Computed values

Crystal & System & Method & Remark & Result \\
\hline
a-InGaO (In:Ga = 2:1) & O atom (neighbours Ga at 1.79 Å (which has 4 O), In at 2.04 Å (5 O), In at 2.27 Å (4 O); 3.27 Å from the defect) at an O vacancy (charge 0; the missing O was bonded to 2 In and 1 Ga; nearest metals In at 1.7 Å, In at 1.9 Å, Ga at 2.0 Å, In at 3.6 Å and In at 3.8 Å) & r2SCAN & not checked against measurements; a learned potential made the glass; with the core hole its sign may differ & O 1s BE shift (initial state only) vs. mean O BE of the defect-free film -0.51 eV; O 1s BE shift (initial state only, same atom, defective minus pristine) -0.34 eV \\
α-cristobalite SiO2(101) with 4.9 single silanols per nm² & band of the skeletal bend at CH bonded to two C and Hf (the 2nd highest in wavenumber of 3 such; one mode per cell) at the reacting site after the step O-H* + Hf(MeCp)2Me(OMe) → O-Hf(MeCp)Me(OMe)* + MeCpH, 1.6 nm² cell & r²SCAN+rVV10 & such values missed their lab check in r2SCAN+rVV10; the product may have lower forms & wave number (harmonic) 629 cm-1; harmonic freq. (deuterated, H → D) 554 cm-1 \\